DFT results

Q: What does RPBE at r²SCAN's lattice give for the Si self-interstitial in beta-Si₃N₄ (S₆-symmetric defect with net charge +1)?
A: The ⟨d(Si–N)⟩ over 6 N neighbors of the defect Si is 2.531 angstrom.